| Compound | Symmetry | System | Functional | Remark | Result |
|---|---|---|---|---|---|
| α-cristobalite SiO2(101) with 4.9 single silanols per nm² | - | surface O atom (bonded to H and Si, and to Mn of the adsorbate; 0.1 Å above the adsorbate-free surface's top heavy atom) beside the adsorbed product of the step O-H* + MnCp2 → O-Mn(C5H5)* + CpH, coverage 0.61 per nm² | r²SCAN on r²SCAN+rVV10 geometries | the product may have lower forms | Bader charge of O (ground state) -1.45 e; Bader charge of O (with the core hole, counting its charge) -1.07 e |
| β-Ga2O3 | C2/m | Se on O's site, charge +1, spin 1/2, on the O site with 3 Ga at a mean 1.91 Å, about C1 symmetry, nucleus: Ga with 4 O at 1.82 to 1.88 Å, 2.99 Å from the atom with the most spin | PBEsol on HSE06 geometries | this charge is never the stable one | quadrupole coupling eQVzz/h of ⁶⁹Ga 16.7 MHz; net spin on the atom (in its Voronoi cell) 0.001 electrons |
| cubic Sc₂O₃ | #206 | point defect Kᵢ | DD-RSH-CAM | the carriers may be the host's own; a lower state may be missing; a further charge may be stable; this method missed its lab check | highest stable charge 1 e; lowest stable charge 0.00 e |
| bare anatase TiO2(101) | - | C atom (in C8H24N4Ta; bonded to 3 H and N; C-N 1.45 Å; one of 2 alike) of the adsorbed product of the step Ta(NMe2)5 → Ta(NMe2)4* + NMe2*, coverage 0.86 per nm² | HSE06 ΔSCF on r²SCAN+rVV10 geometries | not checked against measurements; the product may have lower forms | core-level C 1s binding-energy shift (relative to C bonded to 3 H and N in gaseous Ta(NMe2)5) 0.86 eV |
| fluorinated rutile SnO2(110), with 9.3 F per nm² | - | reaction Sn(NMe3)* + 4 F* → Sn vacancy + SnF4(NMe3)(g) at a top Sn atom (originally bonded to 5 O and 1 F), 1.29 nm² cell | r²SCAN+rVV10 | not checked against measurements; a state may be metastable; sensitive to the slab's thickness | desorption energy of the etch product 4.78 eV |
| amorphous In-Ga-Zn-O (In:Ga:Zn = 1:3:6) | - | O atom (bonded to 1 Ga and 2 Zn at 1.81 to 1.95 Å), defect-free quenched configuration #6 | r²SCAN with semicore states | such values missed their lab check; a learned potential made the glass | quadrupole coupling C_Q of ¹⁷O 4.89 MHz |
| amorphous Si₃N₄ surface with 4.3 NH₂ and 4.3 NH groups per nm² | - | C atom (in a molecule with no bond to the surface; bonded to 2 O and C) of intact adsorbed acetic acid, adsorbed at a surface density of 0.86 × 10¹⁴ per cm² | HSE06 ΔSCF on r²SCAN+rVV10 geometries | not checked against measurements; one small patch, and a learned potential made the glass; the surface is metastable, as it has a lower form; less sure, as electrons probably drifted into a level that the hole pulls down | core-level C 1s binding-energy shift (relative to C bonded to 2 O and C in gaseous AcOH) -2.28 eV |
| zircon-type HfSiO₄ | - | point defect Sb_{Hf}, total spin moment of 0 μB in the -3 charge state and 1 μB in the -4 charge state | DFT-HSE06 | one charge is never the lowest (negative U) | mass-weighted displacement ΔQ between the charge states (-3/-4) 3.79 amu^½ Å; largest displacement of an atom between the charge states (-3/-4) 0.28 Å |
| amorphous InGaZnO₄ surface carrying 6.9 × 10¹⁴ OH/cm² | - | band of the symmetric C-H stretch of CH2 bonded to C and Zn (one mode per cell) at the reacting site before the step O-H* + O-ZnEt* → (O)2Zn* + C2H6 (earlier: ZnEt2 binds at O-H and loses Et as C2H6), cell area 1.2 nm² | DFT-PBEsol | not checked against measurements; one small patch, and a learned potential made the glass | infrared intensity (per cell, field normal to the surface) 6.1 km/mol |
| amorphous In-Zn-O with In:Zn = 1:5 | - | Zn atom (neighbours O at 1.91, 1.96 and 2.13 Å; H at 1.79 Å; nearest metal Zn at 2.67 Å; 1.79 Å from the defect) at an O vacancy holding one H (charge -1; as H on metal; the missing O was bonded to 1 In and 3 Zn; nearest metals Zn at 1.8 Å, Zn at 2.0 Å, Zn at 2.2 Å, In at 2.7 Å and Zn at 3.0 Å) | LAK ΔSCF on r²SCAN geometries | not checked against measurements; a learned potential made the glass; it may ionize in a larger cell; metals trap two of the electrons, and in HSE06 such forms are almost never as stable as charge +1; includes a lasting rearrangement of the glass; without the cell's charged background, about 0.2 eV higher per unit of positive charge | core-level Zn 2p binding-energy shift (relative to its element's mean in the defect-free film) 0.52 eV |
| the aqueous equilibrium [Sn(C6H5O7)(H2O)]⁻ ⇌ [Sn(C6H4O7)(H2O)]²⁻ + H⁺ | - | ligand, in any protonation state: citrate | ωB97M-V/SMD//B3LYP-D4 with 12 explicit outer waters | this method missed its lab check; the method's mean absolute error on like measurements is 1.6 log units | pKa at 25 °C 2.2; standard Gibbs energy of reaction at 25 °C 12.3 kJ/mol |
| amorphous In-Ga-Zn-O (In:Ga:Zn = 1:1:4) | - | Zn atom (neighbours O at 1.89, 1.90 and 1.91 Å; nearest metal Ga at 3.16 Å; 2.19 Å from the defect) at an O vacancy (charge +2; the missing O was bonded to 2 In and 2 Zn; nearest metals Zn at 2.2 Å, Zn at 2.2 Å, Ga at 2.7 Å, In at 2.8 Å and In at 2.9 Å) | LAK ΔSCF on r²SCAN geometries | not checked against measurements; a learned potential made the glass; without the cell's charged background, about 0.2 eV higher per unit of positive charge | core-level Zn 2p binding-energy shift (relative to its element's mean in the defect-free film) 0.67 eV |
| fcc Ir Σ27 (1 4̄ 1)/(1̄1 4̄ 5) asymmetric grain boundary (θ = 35.4°) with interstitial C | - | site no. 105 of 148 in order of increasing energy from a machine-learning potential, 1.06 solutes per nm² | PBEsol + Landauer transport | the same calculation in r2SCAN missed its lab check on pure metals' clean boundaries | specific resistance added to the clean boundary's 0.057 fΩ m²; specific resistance 0.668 fΩ m²; mean electron reflection probability (incident from the (1 -4 1) grain) 58.2 %; mean electron reflection probability (incident from the (-11 -4 5) grain) 57.4 %; Landauer conductance per area 0.8655 ×10¹⁵ S/m² |
| TiAl₃ | #139 | Nb dissolved, rich limits from the elemental reference phases or the onset of spontaneous vacancy formation, neglecting secondary compound phases | DFT-r2SCAN | this method missed its lab check; this route is in doubt | equilibrium activation energy of diffusion by Al vacancies, from its most stable site (Ti-rich) 3.19 eV; equilibrium activation energy of diffusion by Al vacancies, from its most stable site (Al-rich) 6.10 eV |
| the aqueous cleavage of the In-N bond of In(NH2)2(NH3)-NHIn(NH2)2(NH3) (a cluster model of InN) by HF with H3O⁺ | - | 3 further explicit waters, etchant at 1 mol/L, its parts already together, a path on which the metal first binds the new group | PBE0-D3(BJ)/SMD//B3LYP-D4 | this method missed its lab check; includes the metal's uptake of water; the metal may hold too few waters; forms with a further bridge, which can be much lower, were left out | Gibbs energy of the reactant complex relative to the separated reactants (25 °C) -387.5 kJ/mol; Gibbs energy of the first transition state relative to the separated reactants (In-F forms, 25 °C) -357.5 kJ/mol; Gibbs energy of the intermediate relative to the separated reactants (with the bond whole and a new group other than water on the metal, 25 °C) -403.5 kJ/mol; Gibbs energy of the second transition state relative to the separated reactants (In-N breaks, 25 °C) -324.0 kJ/mol; Gibbs energy of the product complex relative to the separated reactants (25 °C) -393.5 kJ/mol |
| the reaction Al(N(CH3)2)(Cp)* → Al(N(CH3)2)* + (Cp)* on Al/Ru-terminated RuAl(110) | - | - | r²SCAN+rVV10//rev-vdW-DF2 | the same calculation in rev-vdW-DF2 missed its lab check; an adsorbate's ring lies on the surface, and has nearly left its metal; the slab's lower magnetic state isn't used | activation barrier from the adsorbed reactant 0.44 eV |
| Nb in place of one Ti atom 4.2 Å below the TiN(100) surface | - | - | RPBE on rescaled rev-vdW-DF2 geometries | the same calculation in rev-vdW-DF2 missed its lab check on pure metals; run without spin, though it may be magnetic | substitution energy (Nb taken from solid Nb, Ti returned to solid Ti) 1.43 eV |
| baddeleyite-type HfO₂ | - | Ta_{Hf}–C_{O} complex, charge +2, spin 1/2, on the O site with 3 Hf at a mean 2.08 Å, about C1 symmetry, nucleus: C with 1 O at 1.44 Å, 1 Ta at 2.05 Å and 1 Hf at 2.28 Å, part of the defect and with the most spin | DFT-HSE06 | - | isotropic ¹³C hyperfine coupling a 84.3 MHz; axial ¹³C hyperfine coupling b (A∥ = a + 2b) 62.3 MHz; net spin on the atom (in its Voronoi cell) 0.684 electrons; net s spin on the atom (in its PAW sphere) 0.023 electrons; net p spin on the atom (in its PAW sphere) 0.339 electrons |
| gas-phase dissociative ionization e⁻ + ZnCpCl → ZnCp + Cl⁺ + 2 e⁻ | - | - | CCSD(T)//ωB97X-D3(BJ) | not checked against measurements | thermochemical threshold energy at 0 K 17.31 eV |
| La-doped antipolar orthorhombic Pbca HfO₂ with 6.25% La on the cation sites and 1.56% charge-compensating O vacancies on the O sites | - | 0% biaxial strain relative to the polar phase's (111) plane, lowest-energy orientation for this phase, one Hf₃₀La₂O₆₃ SQS cell | r²SCAN+rVV10 | - | effective coordination number of La 6.5; mean bond length of La 2.385 Å; effective coordination number of Hf 6.7; mean bond length of Hf 2.133 Å; effective coordination number of O 3.4; mean bond length of O 2.137 Å |
| Mo(110)/w-Al₀.₆₇Sc₀.₃₃N(0001)/Mo(110) capacitor in short circuit | - | 8 cation planes thick, ordered alloy with zigzag chains of the rarer cation, bcc Mo strained to fit the film, abrupt single-domain model, with 1/3 N removed for each outermost cation at its top interface, polarized toward the top interface, at the interface that the polarization points away from | r²SCAN+rVV10 | not checked against measurements | distance from the film's outermost cations to the electrode's first plane 2.55 Å; buckling of the electrode's first plane 0.28 Å; Bader charge of the nearer half of the electrode 3.26 e/nm²; mean Bader charge of the film's outermost N -2.01 e; greatest height of the film's N beyond its outermost cations 0.86 Å |
| the reaction SiCl4* → SiCl3* + Cl* on Ni/Si-terminated NiSi(111) precovered with 1.9 Me-amd per nm² | - | 1.54 nm² cell, Me-amd: N,N'-dimethylacetamidinate | r²SCAN+rVV10//rev-vdW-DF2 | the same calculation in rev-vdW-DF2 missed its lab check on clean surfaces' barriers; the search may have missed a lower arrangement of the layer; the saddle is mainly another motion than the bond's breaking; the clean surface's cell may differ in width | energy of the transition state less that on the clean surface, both relative to the gas 0.04 eV |
| h-BN | #194 | B_{N}–Al_{B} complex, at the measured lattice, charge -1, spin 1/2, about Cs symmetry, nucleus: B with 3 N at 1.53 to 1.59 Å and 1 B at 1.82 Å, 1.82 Å from the atom with the most spin | DFT-HSE06 | in a test radical the isotropic part was over 25% off the all-electron value | principal ¹¹B hyperfine value (smallest in size) -8.44 MHz; principal ¹¹B hyperfine value (middle in size) -14.7 MHz; principal ¹¹B hyperfine value (largest in size) -15.1 MHz; core-polarization part of the isotropic ¹¹B hyperfine coupling 0.80 MHz |
| single magnesium adatom on a bare AlN(101̄0) surface | - | no chemical reaction with the support | r²SCAN+rVV10 | this method missed its lab check | binding energy against the free atom (positive if bound) 1.53 eV |